[r²SCAN] IrAl (Pm-3m), antiphase domain boundary on (110), displacement 1/2[1-11], after in-plane sliding from the ideal geometry, 3% out-of-plane tensile strain, constant-stress work term included (remark: this method missed its lab check): planar fault energy = 345 mJ/m²